DFT results

RPBE predicts that O in an interstitial site of the Σ3 (111)[1-10] symmetrical tilt boundary in CsCl-structured IrAl (1 solute atom per 0.62 nm²) (remark: not checked against measurements) has a most negative segregation energy from an interstitial site in bulk IrAl (negative if segregation is favoured) of -2.23 eV.